Na3MnO4 (space group I-42m); PBEsol+SOC; magnetic moment per atom: 0.25 μ_B/atom
MgLa2Cu3Al4 (space group P-4m2), (100) biaxial strain, ε = -1.2%; PET-OMat-S (machine-learned potential); V/N: 19.7 Å^3/atom
Ge (space group R-3m); WC; density of states N(E) averaged over approximately E_F ± 0.2 eV: 0.470 states/eV per atom; mean carrier speed at the Fermi energy: 14.16 10⁵ m/s
Pd2CuSn (space group Pmmn); r²SCAN-L; density of states N(E) averaged over approximately E_F ± 0.4 eV: 0.381 states/eV per atom
Y2S2Te (space group Immm); HSE; V/N: 30.2 Å^3/atom
W2Si3Ge (space group Amm2), uniaxial strain ε = -1.2% along [100]; BLYP; density of states N(E) averaged over approximately E_F ± 0.2 eV: 0.111 states/eV per atom
Cu2AuTe6 (space group P-31m); OFR2; V/N: 23.8 Å^3/atom
Nb2BiS6 (space group C2/m), (001) biaxial strain, ε = -1.5%; PET-MAD-S 1.6 (machine-learned potential); V/N: 23.5 Å^3/atom